1. amorphous In-Ga-O with In:Ga = 1:2, O atom (neighbours Ga at 1.86 Å (which has 4 O), In at 2.02 Å (4 O), In at 2.34 Å (5 O); 1.7 Å from the defect) at an O vacancy (charge +2; the missing O was bonded to 2 In and 1 Ga; nearest metals In at 1.6 Å, Ga at 2.6 Å, In at 2.6 Å, Ga at 3.1 Å and Ga at 3.6 Å): r2SCAN (remark: such values missed their lab check; a learned potential made the glass; includes a lasting rearrangement of the glass) quadrupole coupling C_Q of ¹⁷O 7.22 MHz, field-gradient asymmetry η 0.23
2. amorphous oxide with a metal composition of In:Ga:Zn = 2:3:1, O atom (bonded to 2 In and 1 Ga at 1.83 to 2.15 Å), undefected host, quenched structure no. 5: r2SCAN with semicore states (remark: such values missed their lab check; a learned potential made the glass) quadrupole coupling C_Q of ¹⁷O 6.17 MHz
3. amorphous form of Ga2O3, O atom (bonded to 3 Ga at 1.90 to 1.92 Å), undefected host, quenched structure no. 5: r2SCAN with semicore states (remark: such values missed their lab check; a learned potential made the glass) quadrupole coupling C_Q of ¹⁷O 5.13 MHz
4. amorphous In-Ga-O with In:Ga = 1:1, O atom (bonded to 2 In and 1 Ga; 3.42 Å from the defect) at an O vacancy (charge 0; the missing O was bonded to 3 Ga; nearest metals Ga at 1.4 Å, Ga at 1.9 Å, Ga at 2.3 Å, In at 3.4 Å and Ga at 3.7 Å): r2SCAN (remark: such values missed their lab check; a learned potential made the glass) quadrupole coupling C_Q of ¹⁷O 5.87 MHz, field-gradient asymmetry η 0.30
5. amorphous In-Zn oxide (In:Zn = 5:1), O atom (bonded to 2 In and 1 Zn at 1.93 to 2.10 Å), defect-free, quenched sample 7: LAK on r2SCAN geometries (remark: such values missed their lab check; a learned potential made the glass) quadrupole coupling C_Q of ¹⁷O 4.27 MHz
6. amorphous oxide with a metal composition of In:Ga:Zn = 3:2:1, O atom (bonded to 3 Ga at 1.83 to 1.88 Å), undefected host, quenched structure no. 8: r2SCAN with semicore states (remark: such values missed their lab check; a learned potential made the glass) quadrupole coupling C_Q of ¹⁷O 5.73 MHz
7. amorphous Ga-Zn oxide (Ga:Zn = 2:1), O atom (bonded to 2 Ga and 1 Zn at 1.83 to 1.98 Å), defect-free, quenched sample 6: LAK on r2SCAN geometries (remark: such values missed their lab check; a learned potential made the glass) quadrupole coupling C_Q of ¹⁷O 6.08 MHz
8. amorphous In-Ga-O with In:Ga = 2:1, O atom (bonded to 4 In; 3.16 Å from the defect) at interstitial H (charge -1; as H on metal; nearest metals In at 1.8 Å, In at 2.0 Å, In at 2.1 Å, Ga at 3.2 Å and In at 3.5 Å): LAK on r2SCAN geometries (remark: such values missed their lab check; a learned potential made the glass; usually not the lowest form at this charge) quadrupole coupling C_Q of ¹⁷O 2.38 MHz
9. amorphous oxide with a metal composition of In:Ga:Zn = 2:1:3, O atom (bonded to 2 In and 2 Zn; to 3 In and 1 Zn without the defect; 3.90 Å from the defect) at interstitial H (charge +1; as a hydroxyl; nearest metals Zn at 2.2 Å, Zn at 2.4 Å, Zn at 2.4 Å, Zn at 2.5 Å and Zn at 3.2 Å): r2SCAN (remark: such values missed their lab check; a learned potential made the glass; includes a lasting rearrangement of the glass) quadrupole coupling C_Q of ¹⁷O 1.42 MHz, field-gradient asymmetry η 0.36
10. amorphous In-Zn oxide (In:Zn = 2:1), O atom (bonded to 1 In and 3 Zn; 2.98 Å from the defect) at an O vacancy holding one H (charge +1; as H on metal; the missing O was bonded to 1 In and 2 Zn; nearest metals Zn at 1.9 Å, In at 1.9 Å, Zn at 2.4 Å, In at 3.4 Å and In at 3.5 Å): LAK on r2SCAN geometries (remark: such values missed their lab check; a learned potential made the glass) quadrupole coupling C_Q of ¹⁷O -2.86 MHz
11. amorphous InGaZnO4, O atom (bonded to 2 In and 2 Zn; 3.26 Å from the defect) at an O vacancy with one H 3.5 Å away (charge -1; as H on metal; the missing O was bonded to 3 In and 1 Zn; the metals nearest to the vacant site are Zn at 1.5 Å, Zn at 1.7 Å, Zn at 1.8 Å, Zn at 2.4 Å and Zn at 3.2 Å): HSE06 on r2SCAN geometries (remark: such values missed their lab check; a learned potential made the glass; metals trap two of the electrons, and in HSE06 such forms are almost never as stable as charge +1; includes a lasting rearrangement of the glass) quadrupole coupling C_Q of ¹⁷O -3.37 MHz
12. amorphous In-Ga oxide (In:Ga = 1:5), O atom (bonded to 1 In and 2 Ga; 3.02 Å from the defect) at an O vacancy holding two H (charge +2; as one H on metal and a hydroxyl; the missing O was bonded to 3 Ga; nearest metals Ga at 1.8 Å, Ga at 2.1 Å, Ga at 2.1 Å, Ga at 3.1 Å and Ga at 3.6 Å): HSE06 on r2SCAN geometries (remark: such values missed their lab check; a learned potential made the glass) quadrupole coupling C_Q of ¹⁷O 5.57 MHz
13. amorphous oxide with a metal composition of In:Ga:Zn = 1:2:1, O atom (bonded to 1 In, 1 Ga and 1 Zn; 3.17 Å from the defect) at interstitial H (charge -1; as a hydroxyl; nearest metals Zn at 2.2 Å, Ga at 2.2 Å, In at 2.7 Å, Zn at 2.8 Å and Ga at 3.1 Å): r2SCAN (remark: such values missed their lab check; a learned potential made the glass; metals trap two of the electrons, and in HSE06 such forms are almost never as stable as charge +1) quadrupole coupling C_Q of ¹⁷O 5.35 MHz, field-gradient asymmetry η 0.42
14. amorphous In-Zn-O with In:Zn = 1:2, O atom (bonded to 2 In and 2 Zn; 3.62 Å from the defect) at an O vacancy holding one H (charge -1; as H on metal; the missing O was bonded to 3 In and 2 Zn; nearest metals In at 1.8 Å, Zn at 2.1 Å, In at 2.3 Å, In at 2.8 Å and Zn at 2.9 Å): HSE06 on r2SCAN geometries (remark: such values missed their lab check; a learned potential made the glass; it may ionize in a larger cell; metals trap two of the electrons, and in HSE06 such forms are almost never as stable as charge +1) quadrupole coupling C_Q of ¹⁷O 1.45 MHz
15. amorphous Ga-Zn oxide (Ga:Zn = 1:2), O atom (bonded to 1 Ga and 3 Zn at 1.92 to 2.13 Å), defect-free, quenched sample 5: LAK on r2SCAN geometries (remark: such values missed their lab check; a learned potential made the glass) quadrupole coupling C_Q of ¹⁷O 2.96 MHz
16. amorphous Ga-Zn-O with Ga:Zn = 1:1, O atom (bonded to 2 Ga and 1 Zn; 3.11 Å from the defect) at interstitial H (charge +1; as a hydroxyl; nearest metals Zn at 2.4 Å, Zn at 2.4 Å, Zn at 2.6 Å, Ga at 2.7 Å and Zn at 2.7 Å): LAK on r2SCAN geometries (remark: such values missed their lab check; a learned potential made the glass; includes a lasting rearrangement of the glass; the sign means little, as η is near 1) quadrupole coupling C_Q of ¹⁷O 5.12 MHz